Calculations on Fe3Co2Zn3 (R3m) (at 3 GPa) with PBEsol yield a magnetic moment of 1.03 μB/atom.
With r2SCAN, we obtain for Al<sub>5</sub>CoPt<sub>4</sub> (P4/mmm) (same cell size and shape as Rh<sub>4</sub>CoAl<sub>5</sub>) a magnetic moment of 0.08 μB/atom.